crystal, symmetry, lab value, theory, ΔH_f [eV/atom]
H2 Na2 Pd1, No. 139, -, r2SCAN+rVV10, -0.30
Sc3Mg4Al, Immm, -, DFT-r2SCAN, -0.14
Ac1 Mg1, No. 221, -, DFT-r2SCAN, -0.10
Cu2HgSnTe4, I-42m, -, DFT-r2SCAN, -0.19
Co4 Mn1 Si2 V1, No. 166, -, DFT-r2SCAN, -0.49
Cd4 Ga2 Hg1 Se8, No. 119, -, r2SCAN+rVV10, -0.64
Cu2 Ga1 S3, No. 9, -, DFT-HSE06, -0.52
BaCa3La2Sb2O12, P1, -, r2SCANh, -2.91
W₂C (tungsten hemicarbide), No. 60, W2C (P-3m1): formation enthalpy -26.4 kJ/mol (298 K), DFT-r2SCAN, 0.00
In1 Nb8, No. 139, -, DFT-r2SCAN, -0.01
CaSc2Se4, Fd-3m, -, DFT-r2SCAN, -1.98
Ag2 Ge1 Hg1 S2 Te2, No. 5, -, DFT-r2SCAN, -0.18